Simulation summary

Task: estimate the DFT-r2SCAN result for Si substituting for Sb in LaAgSb (P63/mmc) (1 in 12) (remark: doubtful).
Answer: substitution energy 1.23 eV

Q: What does SevenNet-l3i5 (machine-learned potential) give for Zr substituting for Hf in HfCuSn (P63mc) (1 in 12)?
A: The substitution energy is -0.37 eV.

Q: What does AM05 give for C substituting for N (site 5 of 6) in BaWN3 (P1) (1 in 18) (remark: doubtful: it includes the strain energy of another functional's geometry)?
A: The substitution energy is 1.87 eV.

Q: What does DFT-PBEsol give for S-site P ($\mathrm{P_{S}}$) in trigonal palladium sulfide PdS (P-3m1, No. 164) (under +2% of biaxial strain in the (0001) plane, 1 in 18)?
A: The substitution energy is -0.43 eV.

Q: What does r2SCAN+rVV10 give for Si-site Mo ($\mathrm{Mo_{Si}}$) in epsilon-FeSi (1 in 16) (remark: doubtful: the cells may be in different spin or electronic states, so their differences needn't come from the stated change)?
A: The substitution energy is 1.65 eV.

Q: What does DFT-r2SCAN give for Ga-site Al ($\mathrm{Al_{Ga}}$) (12-fold site) in trigonal Zr$_{3}$IrGa$_{5}$ intermetallic (P31m, No. 157) (1 in 15)?
A: The substitution energy is -0.33 eV.

Task: estimate the DFT-r2SCAN result for Ge-site Si ($\mathrm{Si_{Ge}}$) in trigonal La$_{3}$GeS$_{2}$ (P-3m1, No. 164) (1 in 4).
Answer: substitution energy 0.48 eV

Q: What does optB86b-vdW give for Sn-site Al ($\mathrm{Al_{Sn}}$) (next to 5 Se and 1 Te) in monoclinic ordered SnSe$_{1.5}$Te$_{0.5}$ (Pm, No. 6) (1 in 8) (remark: doubtful: it includes the strain energy of another functional's geometry)?
A: The substitution energy is -0.67 eV.

Q: What does DFT-HSE06 give for Al-site Hg ($\mathrm{Hg_{Al}}$) in orthorhombic silver aluminum tin selenide AgAlSnSe$_{4}$ (Imma, No. 74) (1 in 4)?
A: The substitution energy is 2.89 eV.

Task: estimate the DFT (LDA) result for Sn-site Zn ($\mathrm{Zn_{Sn}}$) (site 1 of 2) in orthorhombic Mn$_{2}$FeSn$_{3}$ intermetallic (Cmmm, No. 65) (1 in 18) (remark: doubtful: it includes the strain energy of another functional's geometry).
Answer: substitution energy 1.04 eV

Task: estimate the DFT-r2SCAN result for Ti-site vanadium in tetragonal TiW$_{7}$ intermetallic (P4/mmm, No. 123) (1 in 4).
Answer: substitution energy 0.03 eV

Task: estimate the DFT-HSE06 result for Bi-site Sb ($\mathrm{Sb_{Bi}}$) in orthorhombic bismuth tantalum oxide BiTaO$_{4}$ (Pnc2, No. 30) (1 in 4).
Answer: substitution energy 0.27 eV

Q: What does DFT-PBEsol give for Ga-site Hg ($\mathrm{Hg_{Ga}}$) (site 2 of 2) in tetragonal indium gallium aluminum arsenide In$_{2}$Ga$_{3}$AlAs$_{6}$ (P-4m2, No. 115) (1 in 6)?
A: The substitution energy is 1.30 eV.

Task: estimate the DFT-r2SCAN result for Na substituting for Sr in BaSr2Pd (Cmcm) (1 in 12).
Answer: substitution energy 0.28 eV

Q: What does DFT-r2SCAN give for Al-site Sn ($\mathrm{Sn_{Al}}$) in hexagonal manganese aluminum silicide MnAl$_{2}$Si (P6$_{3}$/mmc, No. 194) (1 in 16)?
A: The substitution energy is 1.32 eV.

Q: What does SevenNet-l3i5 (machine-learned potential) give for Ti-site Ta ($\mathrm{Ta_{Ti}}$) (next to 9 Pd and 5 Ti) in tetragonal Ti$_{3}$Pd$_{5}$ intermetallic (P4/mmm, No. 123) (1 in 12)?
A: The substitution energy is 0.56 eV.

Task: estimate the optPBE-vdW result for In-site Ag ($\mathrm{Ag_{In}}$) (next to 12 Cu, 3 Hf and 1 In) in monoclinic HfCu$_{8}$In$_{3}$ intermetallic (Cm, No. 8) (1 in 9) (remark: doubtful: it includes the strain energy of another functional's geometry).
Answer: substitution energy -0.28 eV

Task: estimate the DFT-HSE06 result for Ge-site Si ($\mathrm{Si_{Ge}}$) (4-fold site) in orthorhombic calcium copper platinum germanide Ca$_{2}$Cu$_{4}$PtGe$_{3}$ (C222, No. 21) (1 in 9).
Answer: substitution energy -0.04 eV

Task: estimate the MACE-MPA-0 (machine-learned potential) result for Sb substituting for Si in Cu2HgSiS3Te (Cm) (1 in 4).
Answer: substitution energy 1.33 eV

Task: estimate the PET-OMat-S (machine-learned potential) result for B-site Ga ($\mathrm{Ga_{B}}$) in chalcopyrite CuBSe$_{2}$ (1 in 8).
Answer: substitution energy -1.03 eV

Task: estimate the MS0 result for Rh substituting for Nb in NbTe4 (C2/c) (1 in 6) (remark: doubtful: it includes the strain energy of another functional's geometry).
Answer: substitution energy 2.17 eV

Q: What does r2SCAN+SOC give for Hg substituting for Ga in RuIr6Ga (P4/mmm) (1 in 4) (remark: doubtful: it includes the strain energy of another functional's geometry)?
A: The substitution energy is 2.34 eV.

Task: estimate the AM05 result for Al-site Si ($\mathrm{Si_{Al}}$) (next to 6 Ag and 4 Al) in monoclinic YAg$_{7}$Al$_{5}$ intermetallic (C2, No. 5) (1 in 10) (remark: doubtful: it includes the strain energy of another functional's geometry).
Answer: substitution energy 0.49 eV

Q: What does DFT-r2SCAN give for Zn-site Cd ($\mathrm{Cd_{Zn}}$) in cubic LaHg$_{2}$Zn intermetallic (Fm-3m, No. 225) (1 in 8) (remark: doubtful)?
A: The substitution energy is -0.44 eV.

Q: What does DFT-r2SCAN give for Hg-site Cu ($\mathrm{Cu_{Hg}}$) (site 3 of 5) in triclinic cadmium mercury telluride CdHg$_{5}$Te$_{6}$ (P1, No. 1) (1 in 10)?
A: The substitution energy is 0.52 eV.

Q: What does optB88-vdW give for Pd-site Sc ($\mathrm{Sc_{Pd}}$) (site 1 of 2) in D022 Pd$_{3}$Ta (I4/mmm, No. 139) (1 in 27) (remark: doubtful: it includes the strain energy of another functional's geometry)?
A: The substitution energy is 0.44 eV.

Q: What does r2SCAN+SOC give for Zr-site Hf ($\mathrm{Hf_{Zr}}$) in rhombohedral Zr$_{2}$V$_{3}$Cr intermetallic (R-3m, No. 166) (1 in 8)?
A: The substitution energy is -0.12 eV.

Task: estimate the DFT-r2SCAN result for Yb-site Y ($\mathrm{Y_{Yb}}$) in tetragonal YbAu$_{2}$ intermetallic (I4/mmm, No. 139) (1 in 9) (remark: doubtful).
Answer: substitution energy -0.37 eV

Task: estimate the MACE-MPA-0 (machine-learned potential) result for O-site Se ($\mathrm{Se_{O}}$) in rhombohedral MgBa$_{2}$B$_{2}$O$_{6}$ (R-3m, No. 166) (1 in 24).
Answer: substitution energy 4.58 eV

Q: What does DFT-r2SCAN give for N-site O ($\mathrm{O_{N}}$) in trigonal titanium tantalum nitride TiTaN (P3m1, No. 156) (1 in 9)?
A: The substitution energy is -0.88 eV.

Task: estimate the PET-MAD-S 1.6 (machine-learned potential) result for As-site Bi ($\mathrm{Bi_{As}}$) in cubic Cu$_{3}$AsS$_{4}$ (P-43m, No. 215) (1 in 4).
Answer: substitution energy -0.06 eV

Task: estimate the DFT-r2SCAN result for Al-site Si ($\mathrm{Si_{Al}}$) in orthorhombic AlIn$_{3}$AsSb$_{3}$ (Amm2, No. 38) (1 in 4).
Answer: substitution energy 1.61 eV